harmonic transition-state theory on optB88-vdW//rev-vdW-DF2 run on splitting of chemisorbed Al(C2H5)3I into adsorbed Al(C2H5)3 and an iodine adatom on Al-terminated Al3Ta(110) (remark: the same calculation in rev-vdW-DF2 missed its lab check on barriers; only an estimate, as no saddle converged) finished: log10 k_fwd (s⁻¹) at 200 °C = 9.7, log10 k_fwd (s⁻¹) at 300 °C = 10.3, log10 k_fwd (s⁻¹) at 400 °C = 10.7, log10 of the reverse rate coefficient in s⁻¹ per surface site at 300 °C, for unit coverages of the reacting species = 8.9
harmonic transition-state theory on rev-vdW-DF2 run on scission of surface-bound SiH(CH3)2 into surface-bound SiHCH3 and CH3 on Mo(110) (remark: this method missed its lab check on barriers) finished: log10 k_fwd (s⁻¹) at 200 °C = 8.4, log10 k_fwd (s⁻¹) at 300 °C = 9.2, log10 k_fwd (s⁻¹) at 400 °C = 9.8, log10 of the reverse rate coefficient in s⁻¹ per surface site at 300 °C, for unit coverages of the reacting species = 2.5
harmonic transition-state theory on optB88-vdW//rev-vdW-DF2 run on cleavage of CO2* into CO* and O* on Ir(111) with 5.8 CO per nm² preadsorbed, surface cell area 1.03 nm² (remark: the same calculation in rev-vdW-DF2 missed its lab check on clean surfaces' barriers) finished: log10 k_fwd (s⁻¹) at 200 °C = 2.7, log10 k_fwd (s⁻¹) at 300 °C = 4.1, log10 k_fwd (s⁻¹) at 400 °C = 5.0, log10 of the reverse rate coefficient in s⁻¹ per surface site at 300 °C, for unit coverages of the reacting species = 2.1, common logarithm of the reaction probability per surface collision from the gas phase at 300 °C, layer blocking not included = -7.5
harmonic transition-state theory on rev-vdW-DF2 run on SiCl2I(ads) → SiClI(ads) + Cl(ads) on C54-TiSi2(131) (Si/Ti termination, a < b < c) (remark: this method missed its lab check on barriers; the saddle is mainly another motion than the bond's breaking; further bonds break past the saddle) finished: log10 k_fwd (s⁻¹) at 200 °C = 6.9, log10 k_fwd (s⁻¹) at 300 °C = 7.9, log10 k_fwd (s⁻¹) at 400 °C = 8.6, log10 of the reverse rate coefficient in s⁻¹ per surface site at 300 °C, for unit coverages of the reacting species = -2.1